DFT results

Crystal; Space group; Case; Functional; Remark; Result
wurtzite GaN; P63mc; Ca on Ga's site next to a vacancy of N, net spin 1 μB at charge +1 and 0 μB at charge 0; DFT-HSE06; "from an extrapolated curve; such barriers missed their lab check, and real ones can be far lower"; hole capture barrier E_b (classical, CCD, initial charge state q = 0) 0.00 eV
cubic indium sesquioxide; -; Mn diffusing interstitially, path: the lowest for long-range travel, charge +3; DFT-PBEsol; "depends on the cell's size; a rival form or path lies close; the supercell may bias an open shell's anisotropy; not checked against measurements"; "strain derivative of the migration barrier for biaxial strain in the (001) plane (tensile positive), minimum over orientations -63 meV/%; highest slope of migration energy vs. tensile biaxial strain in the (001) plane among hop orientations -38 meV/%; lowest (signed) strain coefficient of the migration energy among orientations, under uniaxial tension along [110] -27 meV/%; (∂E_m/∂ε)_max over orientations, uniaxial stress along [110], tension positive 2 meV/%"
reaction of [SbF5(OH)]⁻ with HF in water to give [SbF6]⁻ and H2O; -; -; LC-ωPBE-D3(BJ)/SMD//B3LYP-D4 with no outer waters; not checked against measurements, and ωB97M-V/SMD's mean absolute error on binding constants is 8.1 log units; common logarithm of the reaction equilibrium constant at 25 °C 3.3
dissociation of adsorbed SiI3 into adsorbed SiI2 and I on Si/Ti-terminated C54 TiSi2(131) (a < b < c setting); -; -; optB88-vdW//rev-vdW-DF2; "the same calculation in rev-vdW-DF2 missed its lab check; the path may rise further; the barrier may be far too high, as the path may not begin at the reactant's lowest pose; only an estimate, as no saddle converged; further bonds break past the saddle"; E_a from the adsorbed reactant 0.35 eV
amorphous Al2O3 with 7.2 OH per nm²; -; "WCl5 adsorbed on a full inhibitor layer of acetic acid (bound by AcOH + OH* → C2H3O2* + H2O; 5.4 per nm²), 1.11 nm² cell"; transition-state theory on r2SCAN+rVV10; "not checked against measurements; one patch of a glass that a learned potential made; the reference layer relaxed to a lower form; the slab has a lower form; with estimated vibrations"; "Arrhenius desorption activation energy of the intact molecule at 400 °C 1.28 eV; base-10 logarithm of the Arrhenius A factor for non-dissociative desorption in s⁻¹ at 400 °C 18.1; log10 of the rate coefficient for molecular desorption in s⁻¹ at 250 °C 5.7; log10 of the rate coefficient for molecular desorption in s⁻¹ at 400 °C 8.5; log10 of the rate coefficient for molecular desorption in s⁻¹ at 550 °C 10.2"
clean Al(111); -; "surface Al atom (bonded to 6 Al, and to Cl of the adsorbate; 0.4 Å above the adsorbate-free surface's top heavy atom) beside adsorbed atomic Cl, coverage 0.91 per nm²"; RPBE ΔSCF on r2SCAN+rVV10 geometries; its lab check passed, but had no case like this; "Al 2p3/2 binding energy (referenced to the Fermi level, calibrated to one measured line) 73.03 eV; Al 2p3/2 core-level shift with respect to the substrate line 0.38 eV"
NH3(a) + Br(a) → NH2(a) + HBr(a) on tetragonal MoSi2(112) (Si-terminated); -; -; RPBE//rev-vdW-DF2; not checked against measurements; surface reaction energy ΔE, each adsorbate in its own cell 1.22 eV
the gas-phase dissociation Zr(MeCp)Me → ZrMe + MeCp; -; -; B2GP-PLYP-D3(BJ)//ωB97X-D3(BJ); "not checked against measurements; a ground state's spin is unsure; spin-contaminated"; bond dissociation energy (BDE) at 0 K 4.71 eV
t-phase HfO2 (P42/nmc) with 12.5% Gd (cation-site basis) and 3.12% compensating O vacancies (O-site basis); -; clamped to the polar phase's (111) plane at +2% biaxial strain, in its own lowest orientation, one quasi-random Hf28Gd4O62 cell; r2SCAN+rVV10; "not checked against measurements; the tetragonal cell is distorted, and is tetragonal only on average"; "smallest of the three pseudocubic lattice parameters 5.159 Å; length of the middle pseudocubic axis 5.159 Å; max(a_pc, b_pc, c_pc) 5.168 Å"
clean Cu(111); -; "reaction [C5H7O2]* + AlMe2(OiPr) → Me* + [C5H7O2]AlMe(OiPr)* (AlMe2(OiPr) = isopropoxodimethylaluminium) at a full inhibitor layer of acetylacetone (enol) (bound by Hacac → C5H7O2* + ½ H2; 2.7 per nm²), 1.48 nm² cell, gas at 10 Pa"; transition-state theory on rev-vdW-DF2//r2SCAN+rVV10; "not checked against measurements; from a constrained structure, not a true saddle; with estimated vibrations"; "Arrhenius E_a of the reaction from the adsorbed state at 250 °C 0.10 eV; lg(k/s⁻¹) for the reaction starting from the adsorbed state, 250 °C 12.1; log10 of the reactive uptake coefficient at 250 °C 0.0"
the gas-phase ion-pair formation e⁻ + SiHFClI → SiFClI⁺ + H⁻ + e⁻; -; -; CCSD(T)//ωB97X-D3(BJ); not checked against measurements; minimum energy thermochemically required for the reaction at 0 K 10.95 eV
amorphous InGaZnO4; -; "In atom (bonded to 6 O; 3.52 Å from the defect) at an O vacancy (charge +2; the missing O was bonded to 2 In, 1 Ga and 1 Zn; nearest metals Ga at 2.2 Å, Zn at 2.4 Å, In at 2.4 Å, In at 3.0 Å and Zn at 3.4 Å)"; DFT-r2SCAN; "such values missed their lab check, which had only other elements; a learned potential made the glass"; "¹¹⁵In quadrupolar coupling constant C_Q -147 MHz; quadrupole asymmetry parameter η 0.56"
amorphous In-Ga-Zn oxide (In:Ga:Zn = 1:1:2); -; "O atom (of a hydroxyl; neighbours Ga at 1.93 Å (which has 4 O), Zn at 2.06 Å (4 O), Zn at 2.23 Å (5 O); H at 0.995 Å; 0.99 Å from the defect) at an O vacancy holding two H (charge +2; as one H on metal and a hydroxyl; the missing O was bonded to 1 In, 1 Ga and 2 Zn; nearest metals In at 2.0 Å, Zn at 2.2 Å, Zn at 2.4 Å, Ga at 2.6 Å and Zn at 3.5 Å)"; DFT-r2SCAN; "such values missed their lab check; a learned potential made the glass; includes a lasting rearrangement of the glass"; "C_Q(¹⁷O) -4.78 MHz; quadrupole asymmetry parameter η 0.49"
substitutional Cl on the Al sublattice at the Σ5 (310)/[001] STGB in θ-CuAl2; -; substituting for Al 2.6 Å from the boundary plane, one solute atom per 0.91 nm²; DFT-r2SCAN; "not checked against measurements; the solute relaxes over 1 Å off that site"; solute segregation energy, referenced to a substitutional site in bulk CuAl2 (negative values favour segregation) -0.34 eV
alpha-titanium; -; Mn substitutional; DFT-r2SCAN; -; "local moment of the impurity atom 3.6 μB; defect-induced magnetic moment change ΔM 3.9 μB"
cubic GaAs (gallium(III) arsenide); F-43m; substitutional Be on the Ga sublattice at an anti-phase boundary on (110), after sliding sideways from the ideal structure, charge -1; r2SCAN (VASP); not checked against measurements; "segregation energy at the site closest to the fault plane (negative = bound) 0.281 eV; minimum segregation energy among sites near the fault, negative if attractive -0.004 eV"